Task: estimate the HSE06 result for ordered CdS0.1Se0.1Te0.8 [C2/m].
Answer: calculated band gap 0.00 eV

Task: estimate the HSE06 result for Fe6Ga2N [P4/mmm] (+2.4% biaxial strain in the (001) plane).
Answer: calculated band gap 0.00 eV

Task: estimate the GLLB-SC result for zinc-blende MgSe [F-43m].
Answer: calculated band gap 4.99 eV
As measured, it has a band gap of 4.0 eV (zincblende).

Task: estimate the r²SCAN result for Zr2Pt2GaBi [I-42d] (+1% biaxial strain in the (110) plane).
Answer: calculated band gap 0.98 eV

Q: What does vdW-DF-C09 give for C6H9GaF3NO [P2_1/c]?
A: The calculated band gap is 3.33 eV.

Task: estimate the r²SCAN result for Cd2Zn5S4Se3 [R3m].
Answer: calculated band gap 1.30 eV

Task: estimate the HSE06 result for TaNb2Mo2W6 [Cm].
Answer: calculated band gap 0.00 eV

Task: estimate the HSE12s+SOC result for Ba2ZnSn [Imm2].
Answer: calculated band gap 0.00 eV

Task: estimate the optB88-vdW result for BaCu2O2 [I41/amd] (+1% uniaxial strain along [001]).
Answer: calculated band gap 1.77 eV

Q: What does HSE06 give for Ba4Sr3MgSi4 [Pm]?
A: The calculated band gap is 0.51 eV.

Q: What does LDA give for Cu2CdSiTe4 [C2]?
A: The calculated band gap is 0.29 eV.

Task: estimate the HSE06 result for GaAlBi2 [Pmm2] (+3% biaxial strain in the (001) plane).
Answer: calculated band gap 0.00 eV

Q: What does HSE06 give for TaPd8 [I4/mmm]?
A: The calculated band gap is 0.00 eV.

Task: estimate the rVV10 result for LaRuAuGa2 [P4/nmm].
Answer: calculated band gap 0.00 eV

Task: estimate the PBEsol+DMFT result for NbPt [P4/nmm].
Answer: calculated band gap 0.00 eV
Experiment gives NbPt (phase not stated) a band gap of 0 eV (a metal, no gap).

Task: estimate the mTASK result for C6H3I3 [P212121] (at 4.5 GPa).
Answer: calculated band gap 3.60 eV

Task: estimate the PBEsol result for Hg2CdSeTe2 [P3m1].
Answer: calculated band gap 0.00 eV

Task: estimate the r²SCAN result for Hf5Fe [C2/m] (+1.5% uniaxial strain along [001], other dimensions held).
Answer: calculated band gap 0.00 eV

Task: estimate the WC result for RuZn7 [Fm-3m].
Answer: calculated band gap 0.00 eV

Q: What does r²SCAN50 give for Bi3SbSe2Te4 [Pm] (+2% biaxial strain in the (010) plane, other dimensions held)?
A: The calculated band gap is 2.37 eV.

Q: What does r²SCAN give for Nb3Mn [P4/nmm] (remark: not the ground state)?
A: The calculated band gap is 0.00 eV.

Q: What does LDA give for SnMg2F6 [P-62m] (+1% uniaxial strain along [0001], other dimensions held)?
A: The calculated band gap is 3.76 eV.

Task: estimate the r²SCAN result for Cs3RhO4 [I4/mmm].
Answer: calculated band gap 0.22 eV

Task: estimate the HSE06 result for ordered Ba0.5Sr0.5ZrAs2O8 [C2/m] (+1.2% shear strain between [010] and [001]).
Answer: calculated band gap 5.52 eV

Task: estimate the HSE06+D3(BJ) result for iridium diselenide [R-3m].
Answer: calculated band gap 0.00 eV
As measured, IrSe2 (orthorhombic, Pnma) has an optical gap of 1.0 eV (polycrystal, p-type, approximate value).

Q: What does HSE06 give for ordered In0.25Al0.75As0.5P0.5 [P3m1]?
A: The calculated band gap is 2.25 eV.

Q: What does PBEsol give for BaCuSi [P6_3/mmc]?
A: The calculated band gap is 0.00 eV.

Q: What does PBEsol give for CsNbCl6 [R-3m]?
A: The calculated band gap is 2.01 eV.

Q: What does DD-r²SCANH give for BaMg2Si2O7 [C2/c] (+1% uniaxial strain along [100])?
A: The calculated band gap is 8.56 eV.

Task: estimate the HSE06 result for CrMnSb2O8 [Cmmm].
Answer: calculated band gap 1.98 eV

Q: What does PBEsol0 give for PbGe3Te4 [R3m] (at 3 GPa)?
A: The calculated band gap is 1.50 eV.

Q: What does HISS give for BaRhCoSn2 [P4/nmm]?
A: The calculated band gap is 0.00 eV.